Computed values

[ωB97X-D3(BJ)] gaseous GeCp(OH)⁺, doublet, rearranged, cation of: (cyclopentadienyl)(hydroxo)germanium: Hirshfeld charge on the Ge atom = 0.56 e, Hirshfeld spin population on the Ge atom = 0.02
[PBE0-D3(BJ) on r²SCAN+rVV10 geometries] a-Al2O3, reaction Al-O + CH3OH → Al-OCH3 + H-O of one molecule with one Al-O bond, single reaction site chosen for low E_product, 1.72 Å bond, first shell of attacked Al: 4 O, of leaving O: 3 Al, θ at O = 127° and 148° relative to the bond (remark: the same calculation in r2SCAN+rVV10 missed its lab check on reaction energies; a learned potential made the glass; other bonds change too; the search is unsure in glasses with a metal; the molecule falls apart with no barrier; the attacked bond doesn't fully break): reaction energy (from the free gas and the empty glass, negative if favourable) = -0.22 eV
[r²SCAN-D4//ωB97X-D3(BJ)] gaseous GaMe2(NiPr2), name: (diisopropylamido)dimethylgallium (remark: not checked against measurements; the ion is at best metastable): adiabatic electron affinity = -0.07 eV, anion vertical detachment energy = 0.66 eV
[HSE06-D3(BJ)//r²SCAN+rVV10] InF3(01-12) surface, reaction In(CH3)3* → In vacancy + In(CH3)3(g) at a top In atom (originally bonded to 6 F), cell area 1.17 nm² (remark: not checked against measurements; a state may be metastable): desorption energy of the etch product = 2.04 eV
[harmonic transition-state theory on r²SCAN+rVV10//rev-vdW-DF2] surface step SiCl2OC(CH3)(CHC(CH3)(O))* → SiClOC(CH3)(CHC(CH3)(O))* + Cl* on the Si-terminated NiSi2(111) surface (remark: the same calculation in rev-vdW-DF2 missed its lab check on barriers): log10 of the forward rate constant in s⁻¹ (200 °C) = 5.0, log10 of the forward rate constant in s⁻¹ (300 °C) = 6.3, log10 of the forward rate constant in s⁻¹ (400 °C) = 7.2, log10 of the backward rate constant in s⁻¹ (300 °C, per site at unit coverages) = 5.4
[r²SCAN+rVV10] hydroxylated m-HfO2(-111) with terminal and bridging OH coverages of 2.3 and 2.3 nm⁻², surface O atom (bonded to 3 Hf, and to Hf of the adsorbate; 1.3 Å below the adsorbate-free surface's top heavy atom) beside the adsorbed product of the step O-Hf(NEtMe)3* → O-Hf(NEtMe)(NMeCHMe)* + HNEtMe (earlier: Hf(NEtMe)4 binds at O-H and loses NEtMe as HNEtMe), 0.76 nm⁻² coverage (remark: the product may have lower forms): shortest bond length O-Hf = 2.22 Å, longest bond length O-Hf = 2.30 Å, bond length O-Hf (to the adsorbate) = 2.06 Å
[RPBE//rev-vdW-DF2] CHCCHO/Co(0001) (remark: the same calculation in rev-vdW-DF2 missed its lab check on binding energies): harmonic free energy of adsorption at 10 Pa (200 °C) = -0.53 eV, harmonic free energy of adsorption at 10 Pa (300 °C) = -0.23 eV, harmonic free energy of adsorption at 10 Pa (400 °C) = 0.07 eV
[transition-state theory on rev-vdW-DF2//r²SCAN+rVV10] model native oxide of W: a-WO3, 4.1 OH nm⁻², bis(ethylcyclopentadienyl)ruthenium adsorbed on a full inhibitor layer of (dimethylamino)trimethylsilane (bound by SiMe3(NMe2) + H* → SiC3H9* + C2H7N; 2.7 per nm²), in-plane cell area 1.46 nm², pressure of the gas 10 Pa (remark: not checked against measurements; one patch of a glass that a learned potential made; with estimated vibrations): log10 of the equilibrium fractional coverage by the intact molecule, ignoring reactions (250 °C) = -9.3
[PBEsol on r²SCAN+rVV10 geometries] perovskite CaTiO3 with 1 Al_Ti and 1 Ta_Ti substitutions in 8 formula units, lowest-energy configuration found, zero stress, space group P-1, pseudocubic axes with a ≤ b ≤ c (remark: not checked against measurements): mean Born effective charge of Al along a = 3.92 e, mean Born effective charge of Al along b = 3.88 e, mean Born effective charge of Al along c = 3.93 e, mean Born effective charge of Ta along a = 7.70 e, mean Born effective charge of Ta along b = 7.64 e, mean Born effective charge of Ta along c = 7.81 e
[r²SCAN ΔSCF on r²SCAN+rVV10 geometries] gaseous trimethoxy(propyl)silane (Si(nPr)(OMe)3), C atom (bonded to 3 H and O; one of 3 alike), gas phase, single molecule: core-level C 1s binding energy (from the vacuum level, calibrated to one measured line) = 292.11 eV, core-level C 1s binding-energy shift (relative to C bonded to 4 H in gaseous CH4) = 1.27 eV, initial-state part of the C 1s shift (relative to C bonded to 4 H in gaseous CH4) = 1.72 eV, final-state (screening) part of the C 1s shift (relative to C bonded to 4 H in gaseous CH4) = -0.45 eV
[r²SCAN ΔSCF] diamond cubic Si in Fd-3m, Ga on Si's site next to interstitial Li, charge 0, atom: Si with 3 Si at 2.35 to 2.38 Å, 1 Ga at 2.43 Å and 1 Li at 2.70 Å, 2.4 Å from the defect (remark: such values missed their lab check; one k-point can split like atoms by about 0.3 eV; the frozen core may make Si's shifts 10 to 20% too large): core-level Si 2p binding-energy shift (relative to the perfect crystal) = -0.27 eV, initial-state part of the Si 2p shift (relative to the perfect crystal) = -0.23 eV, final-state (screening) part of the Si 2p shift (relative to the perfect crystal) = -0.04 eV
[harmonic transition-state theory on RPBE//rev-vdW-DF2] the reaction Mo((CH3)3CNH)(NH)* → Mo((CH3)3CN)(NH)* + H* on Mo/N-terminated β-Mo2N(001) (remark: the barrier may be too low, as DFT didn't follow the whole path): log10 of the forward rate constant in s⁻¹ (200 °C) = 6.5, log10 of the forward rate constant in s⁻¹ (300 °C) = 7.7, log10 of the forward rate constant in s⁻¹ (400 °C) = 8.5